{"formula": "O vacancy with 2 N in place of 2 O beside it near the interface of amorphous SiO2 on β-Ga2O3(-201)", "case": "site 1.0 Å deep in the β-Ga2O3 layer from interface 1", "xc": "TASK", "remark": "one site in one model; involves a charge at which two N have bonded as N2 or its anion; the defect moves or rebonds away from this site; includes a wider rearrangement of the stack; the same calculation in HSE06 missed its lab check", "(+4/+1) charge transition level above the VBM of β-Ga2O3 [eV]": 1.40}